| Compound | Space group | Case | Method | Result |
|---|---|---|---|---|
| InGa₃Al₂P₆ | P4̄m2, No. 115 | biaxially strained by -3% in the (110) plane, cell otherwise fixed | GGA-PBEsol | lowest optical phonon at the zone centre (negative if imaginary) 55.09 cm⁻¹ |
| InAlN₂ | P3m1, No. 156 | in the InGaN₂ lattice | SevenNet-0 (machine-learned potential) | lowest optical phonon at the zone centre (negative if imaginary) 68.05 cm⁻¹ |
| Al₃PAs₂ | Imm2, No. 44 | - | GFN1-xTB (tight binding) | lowest optical phonon at the zone centre (negative if imaginary) 67.67 cm⁻¹ |
| platinum ditelluride | - | 2D sheet | optB88-vdW | lowest optical phonon at the zone centre (negative if imaginary) 122.3 cm⁻¹ |
| GaVCGe | P3m1, No. 156 | - | PET-OMat-S (machine-learned potential) | lowest optical phonon at the zone centre (negative if imaginary) 73.68 cm⁻¹ |
| LiWO₃ | R3̄c, No. 167 | - | GGA-PBE | lowest optical phonon at the zone centre (negative if imaginary) -63.82 cm⁻¹ |
| Cu₂InScO₄ | P3̄m1, No. 164 | - | PBE+U+D3(BJ) | lowest optical phonon at the zone centre (negative if imaginary) 35.14 cm⁻¹ |
| Ga₂AlN₃ | P6₃mc, No. 186 | +1.12% shear, axes [0001] and [112̄0] | GGA-PBEsol | lowest optical phonon at the zone centre (negative if imaginary) 79.72 cm⁻¹; mean electronic relative permittivity 5.346; long-wavelength refractive index (mean over directions) 2.312 |
| Cs₂FI | R3̄m, No. 166 | - | GGA-PBE | lowest optical phonon at the zone centre (negative if imaginary) 38.39 cm⁻¹; mean electronic relative permittivity 2.690 |
| α-lithium gallate | - | under uniaxial strain of -1.5% in the [0001] direction, other dimensions fixed | GGA-PBEsol | lowest optical phonon at the zone centre (negative if imaginary) 230.9 cm⁻¹ |
| InAlAsSb | P3m1, No. 156 | - | r2SCAN+D4 | lowest optical phonon at the zone centre (negative if imaginary) 46.04 cm⁻¹ |
| SnGe₂O₆ | C222, No. 21 | - | GGA-PBEsol | lowest optical phonon at the zone centre (negative if imaginary) -114.7 cm⁻¹ |